crystal, symmetry, case, theory, remark, result
HfPtNiIn(110), "F4̄3m, #216", 11.3 Å thick film, MS-PBEl, -, DOS within ~0.2 eV of EF 0.564 states/eV per atom
CaPd₂Zn₂(100), "I4/mmm, #139", 4.1 Å thick film, HSE06 hybrid DFT, -, DOS within ~0.2 eV of EF 0.329 states/eV per atom
LaYAl₂(110), "P4/mmm, #123", 5.2 Å thick film, DFT-LDA, -, DOS within ~0.2 eV of EF 0.796 states/eV per atom
Ni₇Si₃(100), "C2/m, #12", 17.9 Å thick film, BEEF-vdW, -, DOS within ~0.2 eV of EF 0.507 states/eV per atom
Ti₂VSi₂, "P4/mbm, #127", -, DFT (PBEsol), -, DOS within ~0.2 eV of EF 0.548 states/eV per atom
CaCo₂Sn₂, "I4/mmm, #139", -, DFT (PBEsol), -, DOS within ~0.2 eV of EF 0.609 states/eV per atom; Voigt–Reuss–Hill shear modulus 34.85 GPa; Hill-averaged Young's modulus 92.28 GPa; elastic constant C11 124.2 GPa; elastic constant C12 62.93 GPa; elastic constant C13 68.67 GPa
ScRuNiZn, "F4̄3m, #216", -, OFR2, -, DOS within ~0.2 eV of EF 0.675 states/eV per atom; mean magnitude of the group velocity on the Fermi surface 4.049 10⁵ m/s
AuCu2NiSn2, C2/m, "(100) surface, 19.5 Å film", HSE06 hybrid DFT, -, DOS within ~0.2 eV of EF 0.299 states/eV per atom
Ti₂Mo₂CN(010), "Imm2, #44", 8.4 Å thick film, DFT-LDA, -, DOS within ~0.2 eV of EF 0.819 states/eV per atom
TiMoSi(101̄0), "P6̄2m, #189", 11.9 Å thick film, HSE06 hybrid DFT, -, DOS within ~0.2 eV of EF 0.500 states/eV per atom
Ta₄VMn₅(101), "P4/mmm, #123", 8.8 Å thick film, r2SCAN meta-GGA, -, DOS within ~0.2 eV of EF 0.592 states/eV per atom
Cr₂As(100), "P4/nmm, #129", 5.2 Å thick film, PBEsol+SOC, doubtful, DOS within ~0.2 eV of EF 0.839 states/eV per atom; largest on-site spin moment 2.905 μ_B; maximum absolute local orbital moment 0.012 μ_B
Ti₂NiZn₅(100), "I4/mmm, #139", 9.6 Å thick film, DFT-LDA, -, DOS within ~0.2 eV of EF 0.863 states/eV per atom; largest on-site spin moment 0.000 μ_B
Ti2TaW2Mo4, C2/m, "(001) surface, 6.7 Å film", r2SCAN meta-GGA, -, DOS within ~0.2 eV of EF 1.040 states/eV per atom
La2PtAl, R3m, "(11-20) surface, 9.1 Å film", r2SCAN+rVV10, -, DOS within ~0.2 eV of EF 0.888 states/eV per atom
MgHf4N5, -, "(001) film, about 9 Å thick ({100} on the underlying cubic axes), with Ca for the outermost Mg", r2SCAN meta-GGA, -, DOS within ~0.2 eV of EF 0.198 states/eV per atom
Co₃Zn(112̄0), "P6̄m2, #187", 3.8 Å thick film, r2SCAN+rVV10, -, DOS within ~0.2 eV of EF 0.617 states/eV per atom; spin polarization near the Fermi level -51.29 %; largest on-site spin moment 2.150 μ_B
CoNiCu₄(112̄0), "P3m1, #156", 7.5 Å thick film, AM05, -, DOS within ~0.2 eV of EF 0.748 states/eV per atom; spin polarization near the Fermi level -55.18 %; largest on-site spin moment 1.854 μ_B
Cr₄Fe₅(100), "I4/mmm, #139", 8.3 Å thick film, r2SCAN meta-GGA, doubtful, DOS within ~0.2 eV of EF 0.682 states/eV per atom; spin polarization near the Fermi level -13.52 %
HfTaW₂Si₂, "Fmm2, #42", -, DFT (PBEsol), -, DOS within ~0.2 eV of EF 0.721 states/eV per atom
Pd₈SbTe₂, -, "(100)-oriented slab, approximately 7 Å thick, indexed in the ordered unit cell, with S on the outermost Te sites", WC, -, DOS within ~0.2 eV of EF 0.520 states/eV per atom
MgPtPd₄(010), "Cmmm, #65", 5.8 Å thick film, HSE06 hybrid DFT, -, DOS within ~0.2 eV of EF 0.728 states/eV per atom
Fe₂Pd₈Ag(100), "C2/m, #12", 13.2 Å thick film, HSE06 hybrid DFT, -, DOS within ~0.2 eV of EF 0.326 states/eV per atom; spin polarization near the Fermi level -37.32 %
Ta2NbGa2, P4/mbm, "(100) surface, 3.4 Å film", BEEF-vdW, -, DOS within ~0.2 eV of EF 0.981 states/eV per atom
NbWMo(100), "C2/m, #12", 7.8 Å thick film, HSE06 hybrid DFT, -, DOS within ~0.2 eV of EF 0.679 states/eV per atom
Hf₃S₂SeTe₃, "P31m, #157", "2D sheet, 1 layer thick", rVV10, -, DOS within ~0.2 eV of EF 0.229 states/eV per atom
SrCa₂Al(110), "P4/mmm, #123", 10.7 Å thick film, vdW-DF3-opt2, -, DOS within ~0.2 eV of EF 0.974 states/eV per atom
Mg₂NbPd₃(101), "P4/mmm, #123", 14.1 Å thick film, DFT (PBEsol), -, DOS within ~0.2 eV of EF 0.558 states/eV per atom
ZrCo2Ni4, -, "(101) film, about 11 Å thick (on the ordered crystal's own axes)", DFT (PBEsol), -, DOS within ~0.2 eV of EF 1.211 states/eV per atom; spin polarization near the Fermi level -48.78 %; largest on-site spin moment 1.674 μ_B
SrNi₂Ge(112̄0), "R3̄m, #166", 6.1 Å thick film, DFT (PBEsol), -, DOS within ~0.2 eV of EF 0.699 states/eV per atom
ScZrNi2, Fm-3m, "(110) surface, 8.9 Å film", GAM, -, DOS within ~0.2 eV of EF 1.012 states/eV per atom
IrCo₄Ni₂(112̄0), "R3m, #160", 6.3 Å thick film, DFT (PBEsol), -, DOS within ~0.2 eV of EF 1.277 states/eV per atom; spin polarization near the Fermi level -52.01 %; largest on-site spin moment 1.913 μ_B